DFT results

Ba₃ZrTi₂O₉ (Amm2) ((001)-plane biaxial strain: +0.5%) was studied in PBEsol (remark: doubtful), where its directional harmonic mean hole mass ⟨1/mh*⟩⁻¹ equals 1.348 mₑ. Y₂Co₂In (P4/mbm) was studied in r2SCAN, where its computed electronic band gap equals 0.0 eV.